DFT results

| formula | symmetry | system | theory | shortest In–In distance [angstrom] | closest In···Si contact [angstrom] | closest In···Ni contact [angstrom] | shortest Si–Si distance [angstrom] | closest Si···Ni contact [angstrom] | shortest Ni–Ni distance [angstrom] |
|---|---|---|---|---|---|---|---|---|---|
| NiSi | Pnma | indium atoms randomly occupying silicon lattice sites, 3.1 defects per 100 lattice sites, i.e. 6% of the Si sublattice | PBEsol | 2.87 | 2.68 | 2.40 | 2.54 | 2.19 | 2.47 |